First-principles data

With LAK on r2SCAN geometries, we obtain for a Zn atom (bonded to 5 O; 3.47 Å from the defect) at interstitial H (charge -1; as H on metal; nearest metals Zn at 1.8 Å, In at 1.9 Å, Zn at 2.5 Å, Ga at 2.8 Å and In at 3.1 Å) in low-density a-InGaZnO4 (ρ = 5.53 g/cm³) (remark: such values missed their lab check; a learned potential made the glass; usually not the lowest form at this charge) a ⁶⁷Zn NMR quadrupolar coupling parameter C_Q of -14.9 MHz.